Computed values

rhombohedral Li₂CdZnF₆ in R3, -1% biaxial strain in the (11-20) plane | SevenNet-l3i5 (machine-learned potential) | energy relative to the unstrained structure 0.651 meV atom⁻¹ | average in-plane stress (σxx + σyy)/2 (tensile > 0) -0.902 GPa
antiperovskite MgCNi₃ | DFT-PBE | V/N 11 Å^3/atom
orthorhombic GeSi₃O₈ in Cmmm, +1.6% biaxial strain in the (001) plane | GLLB-SC | calculated bandgap energy 6.2 eV
cubic Ga₄O in P4̄3m, on the lattice of Ga4N | rev-vdW-DF2 | average nearest-neighbor distance 2.020 Å | mean bond length between the O site and its 4 nearest neighbours 2.020 Å
monoclinic YScAlN₃ in C2/m, at 6 GPa | SCAN | reciprocal of the direction-averaged inverse hole effective mass 0.420 m_0
orthorhombic HfZr₃O₈ in Amm2, +0.5% uniaxial strain along [100] | DFT-PBEsol | energy relative to the unstrained structure 0.195 meV atom⁻¹ | longitudinal stress in uniaxial tension (+) or compression (−) 1.238 GPa
orthorhombic FeCoNi₂ in Pmma, -1.6% biaxial strain in the (001) plane | DFT-PBE | DOS within ~0.2 eV of EF 0.683 states/eV per atom | near-EF spin polarization -49.70 % | largest local spin magnetic moment μ_spin 2.699 Bohr magnetons
trigonal WSiGe in P3₂12, +0.75% uniaxial strain along [0001] | DFT-r2SCAN | energy relative to the unstrained structure 0.783 meV atom⁻¹ | longitudinal stress in uniaxial tension (+) or compression (−) 2.309 GPa
monoclinic Ge₄Si₃C in Cm, -1.2% biaxial strain in the (001) plane | DFT-r2SCAN | V/N 18 Å^3/atom
cubic perovskite GeTiO₃ | RPBE | conduction-band effective mass 0.29 m_0
trigonal ReMoS₂Te₂ in P3m1 | r²SCAN+rVV10 | V/N 21 Å^3/atom
β-FeB in Pnma, -1% biaxial strain in the (001) plane | DFT-PBE | maximum distance from B to its first-shell neighbors 1.784 Å | (001) out-of-plane strain 0.818 %
tetragonal ScTaGe₂Te₂ in P4mm | DFT-PBEsol | E_form -0.6 eV/atom
hexagonal MoP, +2.25% shear strain between [1-100] and [11-20] | DFT-PBE | DOS within ~0.2 eV of EF 0.414 states/eV per atom | average band velocity magnitude at EF 5.919 10⁵ m/s | energy relative to the unstrained structure 2.493 meV atom⁻¹ | shear stress σs 2.423 GPa
rhombohedral In₅Cl₉ in R3̄c, at 6 GPa | vdW-DF2 | reciprocal of the direction-averaged inverse hole effective mass 1.386 m_0
rhombohedral Hf₂CN in R3̄m, -0.5% biaxial strain in the (0001) plane | DFT-PBE | DOS within ~0.2 eV of EF 0.215 states/eV per atom | average band velocity magnitude at EF 9.218 10⁵ m/s